Calculated properties

orthorhombic La4BiNSe2 in #63 | r²SCAN+rVV10 | 400–700 nm absorption cross section per volume of a sphere in water in the small-particle limit: 12 μm²/μm³ | 700–1350 nm absorption cross section per volume of a sphere in water in the small-particle limit: 11 μm²/μm³
KNpO2(CO3) in P63/mmc | r²SCAN shifted to the HSE06 gap | E_onset (direct absorption, α = 1/μm): 4.65 eV | calculated excess of the optical onset over the energy gap: 0.64 eV | E_onset (direct absorption, α = 10/μm): 7.74 eV | α_dir(589 nm): 0.00 per μm | photovoltaic efficiency limit of a 0.5 μm film from direct optical transitions: 0.0 %
monoclinic Sn2SCl2 in #11 | r²SCAN+rVV10 | energy above the hull (EAH): 80 meV per atom | cohesive energy (E_coh): 3.39 eV/atom | mass density: 4.10 g/cm³ | E_form (SOC): -0.850 eV/atom
tetragonal Rh2PtZn in #119 | r2SCAN | unscreened plasma frequency: 3.41 eV | rms band velocity at the Fermi level: 2.78 ×10⁵ m/s | ρλ: 14.5 ×10⁻¹⁶ Ω m² | smallest principal plasma frequency: 2.78 eV | largest intraband plasma frequency: 3.69 eV | best-axis ρλ: 12.4 ×10⁻¹⁶ Ω m²
CdGaAlTe4 in I-4 | r²SCAN shifted to the HSE06 gap + SOC | no(589 nm): 3.22 | refractive index nc at 589 nm: 3.29
BaGa2SnS6 in C2/c | r²SCAN+rVV10 shifted to the HSE06 gap | refractive index for 589 nm light polarised at an angle of 46° to the a-axis: 2.69 | refractive index nb at 589 nm: 2.70 | refractive index at 589 nm at 28° to the c axis: 2.83
tetragonal Sr2Rh3IrGa4 in #115 | r2SCAN | 4p orbital population per Ga atom (occupied states): 2.1 | band center ε_4p − EF of occupied Ga states: -2.93 eV
tetragonal Sr2Au3Zn4In in #115 | r2SCAN | Sr-4d N(EF) per eV per Sr atom: 0.78 | Au-5d N(EF) per eV per Au atom: 0.067 | Zn-3d N(EF) per eV per Zn atom: 0.007 | In-5s N(EF) per eV per In atom: 0.058 | In-5p N(EF) per eV per In atom: 0.68